Simulation summary

non-crystalline SiO₂ with 4.1 surface OH per nm², reaction O-H* + O-AlMe(OiPr)* → (O)2Al(OiPr)* + CH4 (later ligand exchange; following O-H* + AlMe2(OiPr) → O-AlMe(OiPr)* + CH4; the grafted Al is bonded to one O and one OH of the surface), slab model with a 1.45 nm² lateral cell; r2SCAN+rVV10 (remark: one patch of a glass that a learned potential made); TS distance between the H and C atoms that become bonded: 1.61 angstrom; TS bond length of the O–H bond that is cleaved: 1.09 angstrom; TS bond length of the Al–C bond that is cleaved: 2.04 angstrom; lower bound on the TS imaginary frequency: 303 cm⁻¹